First-principles data

## amorphous SiO2 with 4.1 OH per nm², reaction OH* + imidazole → N2C3H3* + H2O, 1.45 nm² cell
optB88-vdW//r²SCAN+rVV10 results
remark: r2SCAN+rVV10 missed its lab check on barriers; one patch of a glass that a learned potential made; the reference surface relaxed to a lower form; the slab has a lower form
transition-state energy relative to the separated reactants: 0.70 eV

## amorphous HfO2 with 6.7 OH per nm², reaction Ru(tmm)(CO)3 → Ru(tmm)(CO)2* + CO (Ru(tmm)(CO)3 = tricarbonyl(trimethylenemethane)ruthenium) at a full inhibitor layer of acetic acid (bound by AcOH + OH* → C2H3O2* + H2O; 6.7 per nm²), 1.19 nm² cell
HSE06-D3(BJ)//r²SCAN+rVV10 results
remark: not checked against measurements; a structure isn't fully relaxed; a surface atom is drawn up, over an unknown barrier; from a constrained structure, not a true saddle; one patch of a glass that a learned potential made; other bonds change too
transition-state energy relative to the separated reactants: 4.03 eV
barrier height measured from the adsorbed state: 4.68 eV
shift of the transition-state energy by the inhibitor, inhibited less uninhibited surface, each at its best site: 3.32 eV

## clean (0001) facet of Ru, reaction Hf(NMe2)4 → C8H23HfN4* + H* (by C-H scission; Hf(NMe2)4 = tetrakis(dimethylamido)hafnium) at a full inhibitor layer of benzaldehyde (bound by benzaldehyde → C7H5O* + ½ H2; 2.5 per nm²), 1.57 nm² of surface per supercell
rev-vdW-DF2//r²SCAN+rVV10 results
remark: not checked against measurements; the inhibitors move aside, over an unknown barrier
transition-state energy relative to the separated reactants: -0.29 eV
barrier height measured from the adsorbed state: 0.49 eV
shift of the transition-state energy by the inhibitor, inhibited less uninhibited surface, each at its best site: 2.55 eV
energy of the adsorbed products relative to the separated reactants: -1.00 eV

## amorphous Al2O3 with 7.2 OH per nm², reaction [C5H7O2]* + MoO2Cl2 → Cl* + [C5H7O2]MoO2Cl* at a full inhibitor layer of acetylacetone (enol) (bound by Hacac + OH* → C5H7O2* + H2O; 3.6 per nm²), less one molecule per cell,, 1.11 nm² cell
r²SCAN+rVV10 results
remark: not checked against measurements; a surface atom is drawn up, over an unknown barrier; from a constrained structure, not a true saddle; one patch of a glass that a learned potential made; the slab has a lower form; the top may be a constrained point on the way into the layer
transition-state energy relative to the separated reactants: 0.03 eV
barrier height measured from the adsorbed state: 0.43 eV

## clean (110) facet of Mo, reaction AlMe3 → AlMe2* + Me* (AlMe3 = trimethylaluminium), 1.12 nm² of surface per supercell
r²SCAN+rVV10 results
remark: this method missed its lab check on barriers; a lower path may exist
transition-state energy relative to the separated reactants: -2.06 eV

## amorphous Si3N4 with 4.3 NH2 and 4.3 NH per nm², reaction N-[C6H12BO2]* + MoCl5 → N-MoCl4* + [C6H12BO2]Cl at a full inhibitor layer of pinacolborane (bound by HBpin + H* → BC6H12O2* + H2; 1.7 per nm²), less one molecule per cell,, 1.16 nm² cell
r²SCAN+rVV10 results
remark: not checked against measurements; its edge-sharing tetrahedra may be unusually reactive; one patch of a glass that a learned potential made; the slab has a lower form
transition-state energy relative to the separated reactants: 1.67 eV
barrier height measured from the adsorbed state: 3.30 eV
energy of the adsorbed products relative to the separated reactants: -1.13 eV
overall energy change of reaction from isolated reactants to isolated products: -0.72 eV

## bare W(110), reaction HfCl4 → HfCl3* + Cl* at a full inhibitor layer of butylphosphonic acid (bound by BuPO3H2 → PC4H10O3* + ½ H2; 5.4 per nm²), 1.48 nm² cell
r²SCAN+rVV10 results
remark: not checked against measurements; the inhibitors move aside, over an unknown barrier; the top may be a constrained point on the way into the layer
transition-state energy relative to the separated reactants: 1.17 eV
shift of the transition-state energy by the inhibitor, inhibited less uninhibited surface, each at its best site: 4.19 eV

## TiN(100) (clean surface), reaction MoOCl4 → MoOCl3* + Cl* at a full inhibitor layer of butylphosphonic acid (bound by BuPO3H2 → PC4H10O3* + ½ H2; 5.6 per nm²), less one molecule per cell,, 1.78 nm² of surface per supercell
rev-vdW-DF2//r²SCAN+rVV10 results
remark: not checked against measurements; from a constrained structure, not a true saddle; its electronic state is in doubt
transition-state energy relative to the separated reactants: -0.64 eV
shift of the transition-state energy by the inhibitor, inhibited less uninhibited surface, each at its best site: 3.82 eV